Calculated properties

LaSc2 (P-3m1) by DFT (r2SCAN) -> ħω_p 2.65 eV, Fermi-surface rms average of v$_{F}$ 2.88 ×10⁵ m/s, ρλ 22.0 ×10⁻¹⁶ Ω m², minimum plasma frequency 1.88 eV, highest plasma frequency ω$_{p}$ in any direction 2.96 eV, product of resistivity and electron mean free path along the most favourable axis 18.7 ×10⁻¹⁶ Ω m²
monoclinic Ti$_{5}$Ta$_{2}$Al$_{2}$ (C2/m, #12) by DFT (r2SCAN) -> ħω_p 1.84 eV, Fermi-surface rms average of v$_{F}$ 1.70 ×10⁵ m/s, ρλ 27.4 ×10⁻¹⁶ Ω m², minimum plasma frequency 1.47 eV, highest plasma frequency ω$_{p}$ in any direction 2.23 eV, product of resistivity and electron mean free path along the most favourable axis 19.5 ×10⁻¹⁶ Ω m²
hexagonal SrPt$_{3}$Al$_{2}$ (P6/mmm, #191) by DFT (r2SCAN) -> ħω_p 5.70 eV, Fermi-surface rms average of v$_{F}$ 9.79 ×10⁵ m/s, ρλ 16.1 ×10⁻¹⁶ Ω m², minimum plasma frequency 3.36 eV, highest plasma frequency ω$_{p}$ in any direction 8.66 eV, product of resistivity and electron mean free path along the most favourable axis 7.63 ×10⁻¹⁶ Ω m²
rhombohedral Ag$_{4}$BiF$_{8}$ (R$\bar{3}$m, #166) by DFT (r2SCAN) -> ħω_p 0.75 eV, Fermi-surface rms average of v$_{F}$ 0.89 ×10⁵ m/s, ρλ 85.8 ×10⁻¹⁶ Ω m², minimum plasma frequency 0.06 eV, highest plasma frequency ω$_{p}$ in any direction 0.92 eV, product of resistivity and electron mean free path along the most favourable axis 57.4 ×10⁻¹⁶ Ω m²
tetragonal BaPt$_{2}$Si$_{4}$ (I4/mmm, #139) by DFT (r2SCAN) -> ħω_p 4.42 eV, Fermi-surface rms average of v$_{F}$ 5.87 ×10⁵ m/s, ρλ 15.9 ×10⁻¹⁶ Ω m², minimum plasma frequency 4.31 eV, highest plasma frequency ω$_{p}$ in any direction 4.63 eV, product of resistivity and electron mean free path along the most favourable axis 14.1 ×10⁻¹⁶ Ω m²
SrLaCu2Si2 (P-3m1) by DFT (r2SCAN) -> ħω_p 3.46 eV, Fermi-surface rms average of v$_{F}$ 5.99 ×10⁵ m/s, ρλ 26.1 ×10⁻¹⁶ Ω m², minimum plasma frequency 0.49 eV, highest plasma frequency ω$_{p}$ in any direction 4.22 eV, product of resistivity and electron mean free path along the most favourable axis 17.5 ×10⁻¹⁶ Ω m²
tetragonal Ni$_{6}$As (P4/mmm, #123) by DFT (r2SCAN) -> ħω_p 3.52 eV, Fermi-surface rms average of v$_{F}$ 2.08 ×10⁵ m/s, ρλ 10.7 ×10⁻¹⁶ Ω m², minimum plasma frequency 3.47 eV, highest plasma frequency ω$_{p}$ in any direction 3.61 eV, product of resistivity and electron mean free path along the most favourable axis 9.99 ×10⁻¹⁶ Ω m²
tetragonal ScMnCoGe$_{2}$ (I$\bar{4}$m2, #119) by DFT (r2SCAN) -> ħω_p 3.56 eV, Fermi-surface rms average of v$_{F}$ 3.65 ×10⁵ m/s, ρλ 16.3 ×10⁻¹⁶ Ω m², minimum plasma frequency 3.08 eV, highest plasma frequency ω$_{p}$ in any direction 4.36 eV, product of resistivity and electron mean free path along the most favourable axis 12.4 ×10⁻¹⁶ Ω m²
DyPt2Si2 (I4/mmm) by DFT (r2SCAN) -> ħω_p 5.27 eV, Fermi-surface rms average of v$_{F}$ 5.92 ×10⁵ m/s, ρλ 11.1 ×10⁻¹⁶ Ω m², minimum plasma frequency 4.85 eV, highest plasma frequency ω$_{p}$ in any direction 6.02 eV, product of resistivity and electron mean free path along the most favourable axis 9.06 ×10⁻¹⁶ Ω m²
monoclinic Ag$_{7}$Au$_{2}$In$_{2}$ (C2/m, #12) by DFT (r2SCAN) -> ħω_p 6.45 eV, Fermi-surface rms average of v$_{F}$ 10.2 ×10⁵ m/s, ρλ 12.7 ×10⁻¹⁶ Ω m², minimum plasma frequency 6.32 eV, highest plasma frequency ω$_{p}$ in any direction 6.60 eV, product of resistivity and electron mean free path along the most favourable axis 12.3 ×10⁻¹⁶ Ω m²
La2In2Ge (Cmcm) by DFT (r2SCAN) -> ħω_p 2.74 eV, Fermi-surface rms average of v$_{F}$ 4.36 ×10⁵ m/s, ρλ 30.4 ×10⁻¹⁶ Ω m², minimum plasma frequency 1.66 eV, highest plasma frequency ω$_{p}$ in any direction 3.84 eV, product of resistivity and electron mean free path along the most favourable axis 15.8 ×10⁻¹⁶ Ω m²
BaYPdSe3 (P21/m) by r²SCAN+rVV10 -> ħω_p 1.53 eV, Fermi-surface rms average of v$_{F}$ 3.32 ×10⁵ m/s, ρλ 72.7 ×10⁻¹⁶ Ω m², minimum plasma frequency 0.35 eV, highest plasma frequency ω$_{p}$ in any direction 2.58 eV, product of resistivity and electron mean free path along the most favourable axis 25.6 ×10⁻¹⁶ Ω m²
orthorhombic BaAuSn (Imm2, #44) by DFT (r2SCAN) -> ħω_p 2.21 eV, Fermi-surface rms average of v$_{F}$ 4.47 ×10⁵ m/s, ρλ 52.9 ×10⁻¹⁶ Ω m², minimum plasma frequency 1.82 eV, highest plasma frequency ω$_{p}$ in any direction 2.63 eV, product of resistivity and electron mean free path along the most favourable axis 39.7 ×10⁻¹⁶ Ω m²
tetragonal La$_{2}$VPt$_{3}$Ge$_{4}$ (P$\bar{4}$m2, #115) by DFT (r2SCAN) -> ħω_p 2.04 eV, Fermi-surface rms average of v$_{F}$ 3.60 ×10⁵ m/s, ρλ 48.7 ×10⁻¹⁶ Ω m², minimum plasma frequency 0.93 eV, highest plasma frequency ω$_{p}$ in any direction 2.40 eV, product of resistivity and electron mean free path along the most favourable axis 35.8 ×10⁻¹⁶ Ω m²
tetragonal Y$_{2}$MnNi$_{3}$As$_{4}$ (P$\bar{4}$m2, #115) by DFT (r2SCAN) -> ħω_p 2.69 eV, Fermi-surface rms average of v$_{F}$ 3.53 ×10⁵ m/s, ρλ 28.0 ×10⁻¹⁶ Ω m², minimum plasma frequency 1.67 eV, highest plasma frequency ω$_{p}$ in any direction 3.07 eV, product of resistivity and electron mean free path along the most favourable axis 22.8 ×10⁻¹⁶ Ω m²
orthorhombic Ti$_{8}$MnGe$_{2}$ (Immm, #71) by DFT (r2SCAN) -> ħω_p 1.86 eV, Fermi-surface rms average of v$_{F}$ 1.81 ×10⁵ m/s, ρλ 28.5 ×10⁻¹⁶ Ω m², minimum plasma frequency 1.44 eV, highest plasma frequency ω$_{p}$ in any direction 2.39 eV, product of resistivity and electron mean free path along the most favourable axis 18.9 ×10⁻¹⁶ Ω m²
monoclinic Ti$_{5}$Zn$_{2}$ (C2/m, #12) by DFT (r2SCAN) -> ħω_p 1.99 eV, Fermi-surface rms average of v$_{F}$ 1.75 ×10⁵ m/s, ρλ 23.3 ×10⁻¹⁶ Ω m², minimum plasma frequency 1.67 eV, highest plasma frequency ω$_{p}$ in any direction 2.31 eV, product of resistivity and electron mean free path along the most favourable axis 18.1 ×10⁻¹⁶ Ω m²
tetragonal Tm$_{2}$Au$_{2}$Sn (P4$_{2}$/mnm, #136) by DFT (r2SCAN) -> ħω_p 3.26 eV, Fermi-surface rms average of v$_{F}$ 5.66 ×10⁵ m/s, ρλ 28.8 ×10⁻¹⁶ Ω m², minimum plasma frequency 2.82 eV, highest plasma frequency ω$_{p}$ in any direction 3.99 eV, product of resistivity and electron mean free path along the most favourable axis 18.2 ×10⁻¹⁶ Ω m²
CaLa4Y3Se8 (R-3m) by r²SCAN+rVV10 -> ħω_p 4.36 eV, Fermi-surface rms average of v$_{F}$ 6.04 ×10⁵ m/s, ρλ 16.8 ×10⁻¹⁶ Ω m², minimum plasma frequency 4.31 eV, highest plasma frequency ω$_{p}$ in any direction 4.47 eV, product of resistivity and electron mean free path along the most favourable axis 16.2 ×10⁻¹⁶ Ω m²
triclinic RbAg$_{2}$MnBr$_{6}$ (P1, #1) by r²SCAN+U+rVV10 -> ħω_p 1.66 eV, Fermi-surface rms average of v$_{F}$ 3.21 ×10⁵ m/s, ρλ 59.5 ×10⁻¹⁶ Ω m², minimum plasma frequency 0.72 eV, highest plasma frequency ω$_{p}$ in any direction 2.45 eV, product of resistivity and electron mean free path along the most favourable axis 30.0 ×10⁻¹⁶ Ω m²
monoclinic WRh$_{4}$Ir$_{2}$ (C2/m, #12) by DFT (r2SCAN) -> ħω_p 4.97 eV, Fermi-surface rms average of v$_{F}$ 3.88 ×10⁵ m/s, ρλ 8.61 ×10⁻¹⁶ Ω m², minimum plasma frequency 4.58 eV, highest plasma frequency ω$_{p}$ in any direction 5.66 eV, product of resistivity and electron mean free path along the most favourable axis 6.70 ×10⁻¹⁶ Ω m²
triclinic V$_{2}$Mo$_{13}$ (P$\bar{1}$, #2) by DFT (r2SCAN) -> ħω_p 6.66 eV, Fermi-surface rms average of v$_{F}$ 7.24 ×10⁵ m/s, ρλ 8.55 ×10⁻¹⁶ Ω m², minimum plasma frequency 6.30 eV, highest plasma frequency ω$_{p}$ in any direction 6.90 eV, product of resistivity and electron mean free path along the most favourable axis 8.15 ×10⁻¹⁶ Ω m²
orthorhombic FeNi$_{2}$Au (Pmmm, #47) by DFT (r2SCAN) -> ħω_p 6.05 eV, Fermi-surface rms average of v$_{F}$ 6.22 ×10⁵ m/s, ρλ 10.3 ×10⁻¹⁶ Ω m², minimum plasma frequency 5.75 eV, highest plasma frequency ω$_{p}$ in any direction 6.27 eV, product of resistivity and electron mean free path along the most favourable axis 7.91 ×10⁻¹⁶ Ω m²
orthorhombic Fe$_{5}$Ni (Cmmm, #65) by DFT (r2SCAN) -> ħω_p 6.26 eV, Fermi-surface rms average of v$_{F}$ 5.88 ×10⁵ m/s, ρλ 9.71 ×10⁻¹⁶ Ω m², minimum plasma frequency 6.17 eV, highest plasma frequency ω$_{p}$ in any direction 6.39 eV, product of resistivity and electron mean free path along the most favourable axis 7.81 ×10⁻¹⁶ Ω m²
PuZn2 (Fd-3m) by DFT (r2SCAN) -> ħω_p 2.43 eV, Fermi-surface rms average of v$_{F}$ 2.40 ×10⁵ m/s, ρλ 23.6 ×10⁻¹⁶ Ω m²
trigonal GdSiI (P$\bar{3}$m1, #164) by r²SCAN+rVV10 -> ħω_p 3.58 eV, Fermi-surface rms average of v$_{F}$ 6.73 ×10⁵ m/s, ρλ 29.1 ×10⁻¹⁶ Ω m², minimum plasma frequency 0.41 eV, highest plasma frequency ω$_{p}$ in any direction 4.37 eV, product of resistivity and electron mean free path along the most favourable axis 19.5 ×10⁻¹⁶ Ω m²
rhombohedral Sc$_{4}$Ru$_{3}$Pt (R$\bar{3}$m, #166) by DFT (r2SCAN) -> ħω_p 6.15 eV, Fermi-surface rms average of v$_{F}$ 7.14 ×10⁵ m/s, ρλ 9.76 ×10⁻¹⁶ Ω m², minimum plasma frequency 6.06 eV, highest plasma frequency ω$_{p}$ in any direction 6.19 eV, product of resistivity and electron mean free path along the most favourable axis 9.65 ×10⁻¹⁶ Ω m²
orthorhombic Y$_{4}$PtS$_{2}$ (Cmcm, #63) by DFT (r2SCAN) -> ħω_p 2.48 eV, Fermi-surface rms average of v$_{F}$ 3.52 ×10⁵ m/s, ρλ 30.1 ×10⁻¹⁶ Ω m², minimum plasma frequency 1.50 eV, highest plasma frequency ω$_{p}$ in any direction 3.48 eV, product of resistivity and electron mean free path along the most favourable axis 16.3 ×10⁻¹⁶ Ω m²
tetragonal TiV$_{2}$Pd$_{9}$ (P4/mmm, #123) by DFT (r2SCAN) -> ħω_p 2.48 eV, Fermi-surface rms average of v$_{F}$ 2.53 ×10⁵ m/s, ρλ 23.3 ×10⁻¹⁶ Ω m², minimum plasma frequency 1.69 eV, highest plasma frequency ω$_{p}$ in any direction 2.79 eV, product of resistivity and electron mean free path along the most favourable axis 18.2 ×10⁻¹⁶ Ω m²
orthorhombic BaEu$_{2}$NiO$_{5}$ (Immm, #71) by r²SCAN+U -> ħω_p 0.71 eV, Fermi-surface rms average of v$_{F}$ 0.94 ×10⁵ m/s, ρλ 115 ×10⁻¹⁶ Ω m², minimum plasma frequency 0.53 eV, highest plasma frequency ω$_{p}$ in any direction 0.90 eV, product of resistivity and electron mean free path along the most favourable axis 99.9 ×10⁻¹⁶ Ω m²
In7Bi3 (Cmmm) by r²SCAN+rVV10 -> ħω_p 6.07 eV, Fermi-surface rms average of v$_{F}$ 9.23 ×10⁵ m/s, ρλ 13.3 ×10⁻¹⁶ Ω m², minimum plasma frequency 5.21 eV, highest plasma frequency ω$_{p}$ in any direction 6.77 eV, product of resistivity and electron mean free path along the most favourable axis 10.9 ×10⁻¹⁶ Ω m²
hexagonal Zr$_{6}$AgSb$_{2}$ (P$\bar{6}$2m, #189) by DFT (r2SCAN) -> ħω_p 2.93 eV, Fermi-surface rms average of v$_{F}$ 3.11 ×10⁵ m/s, ρλ 18.7 ×10⁻¹⁶ Ω m², minimum plasma frequency 1.72 eV, highest plasma frequency ω$_{p}$ in any direction 4.46 eV, product of resistivity and electron mean free path along the most favourable axis 8.36 ×10⁻¹⁶ Ω m²